Compound	Symmetry	System	Theory	Remark	Result	measured
B1 Ge1 Li1 O4(100) surface	I-4, no. 82	11.3 Å film	HSE06 hybrid DFT	-	calculated VBM–CBM gap 5.34 eV	-
OsRuAl4	C2/m	(100) surface, 8.4 Å film	GGA-PBEsol	-	mean nearest-neighbour (NN) spacing 2.579 Å; slab thickness between the outermost nuclei 6.805 Å; shortest interatomic contact 2.571 Å	-
Al2 Ni1 Rh1	P4/mmm, no. 123	-	DFT-LDA	doubtful: it includes the strain energy of another functional's geometry	ΔEf -0.87 eV atom⁻¹	-
ST12 Ge(001) surface	-	7.1 Å film, hydrogen-capped	GGA-PBE	-	slab thickness between the outermost non-H nuclei 5.692 Å; closest contact distance among atoms other than hydrogen 2.443 Å	-
Au2 Cu3(001) surface	C2/m, no. 12	5.6 Å film	PW91	doubtful: it includes the strain energy of another functional's geometry	surface energy per unit area 1.45 J m-2	Cu0.6Au0.4 (alloy): mean surface energy 0.93 J/m² (1123 K)
Al2 Ga3 In1 N6	P3m1, no. 156	Ge incorporated on the N sublattice (Ge_N) (site 3 of 6), 1 in 18	PW91	doubtful: the moment doesn't fit the electron count, so bands are partly filled on this k-mesh	net spin magnetization integrated over the cell 0.625 Bohr magnetons; largest local magnetic moment (spin contribution) 0.170 Bohr magnetons	-
WSiC2	P3m1	Fe substituting for W, 25% Fe	DFT-LDA	-	mean density of states in a window of roughly ±0.4 eV centred on EF 0.369 states/eV per atom; spin polarization near EF -14.56 %; net spin magnetization integrated over the cell 1.495 Bohr magnetons; largest local magnetic moment (spin contribution) 1.451 Bohr magnetons	-
FeB-type TiSi	Pnma	Bi substituting for Si, 12.5% Bi	GGA-PBEsol	-	mean density of states in a window of roughly ±0.4 eV centred on EF 0.455 states/eV per atom	-
YCoGa5	P4/mmm	neutral Ga-on-Co antisite, 28-atom cell	GGA-PBE	-	mean density of states in a window of roughly ±0.4 eV centred on EF 0.391 states/eV per atom	-
Nb1 O4 V1(110) surface	I4_1md, no. 109	4.7 Å film	WC	-	largest local magnetic moment (spin contribution) 1.769 Bohr magnetons	-
IrTe2	C2/m	Al substituting for Ir, under +0.75% of biaxial strain in the (11-20) plane, 25% Al	DFT-LDA	-	mean density of states in a window of roughly ±0.4 eV centred on EF 0.521 states/eV per atom	-
HfTaTi2O8	Cmm2	-	GGA-PBEsol	doubtful	mean density of states in a window of roughly ±0.4 eV centred on EF 0.339 states/eV per atom; spin polarization near EF 59.16 %	-
P2 W1(100) surface	C2/m, no. 12	7.4 Å film	GGA-PBEsol	-	work function Φ 4.74 eV	-
CuCr2Se4	I41/amd	Al substituting for Cu, 1 in 4	GGA-PBEsol	-	spin polarization near EF 72.36 %; net spin magnetization integrated over the cell 22.1 Bohr magnetons; largest local magnetic moment (spin contribution) 2.853 Bohr magnetons	-
Al2 As7 Ga5	Cm, no. 8	neutral vacancy on the As sublattice (V_As) (site 2 of 7), 42-atom cell, from the pure elements	PET-OMat-S (machine-learned potential)	-	defect formation energy 3.02 eV	-
cubic BAs	-	-	HSE06 hybrid DFT	-	calculated VBM–CBM gap 1.91 eV	band gap 1.82 eV (zincblende)
Nb1 Re1 Si1	P31m, no. 157	As incorporated on the Si sublattice (As_Si) (6-fold site), 1 in 9	AM05	-	mean density of states in a window of roughly ±0.4 eV centred on EF 0.513 states/eV per atom	-
S4 Sn1 Zr1	P-3m1, no. 164	Se incorporated on the S sublattice (Se_S) (site 2 of 4), 1 in 24	PBE+D3(BJ)	-	unit cell dimension a 3.656 Å; c 23.09 Å; ⟨dNN⟩ (dopant site, 3-fold coordination) 2.687 Å; relative change in mean atomic volume 0.664 %	-
C	Fd-3m	(111) surface, 16.4 Å film, hydrogen-capped	MACE-MPA-0+D3(BJ) (machine-learned potential)	-	surface formation energy with respect to the bulk and H2 molecules -1.577 J m-2	-
Ni2 Pd1(11-20) surface	P-3m1, no. 164	6.6 Å film	vdW-DF-cx	-	mean density of states in a window of roughly ±0.2 eV centred on EF 1.877 states/eV per atom; spin polarization near EF -76.05 %; largest local magnetic moment (spin contribution) 0.838 Bohr magnetons	-
Hf4 N3(11-20) surface	R3m, no. 160	4.8 Å film	MACE-MPA-0 (machine-learned potential)	-	surface energy per unit area 2.09 J m-2	-
NbRu2Al	P4/mmm	Ga substituting for Al, 25% Ga	GGA-PBE	-	mean density of states in a window of roughly ±0.4 eV centred on EF 0.310 states/eV per atom	-
O4 Pt4 S3 Se1	P3m1, no. 156	-	vdW-DF-cx	doubtful: the gap is so narrow that the bands may be inverted	electron effective mass m* 0.53 mₑ	-
Cu2 Pt1	P-3m1, no. 164	-	GGA-PBE	-	mean density of states in a window of roughly ±0.2 eV centred on EF 0.371 states/eV per atom; Fermi velocity averaged over the Fermi surface 8.055 10⁵ m/s	-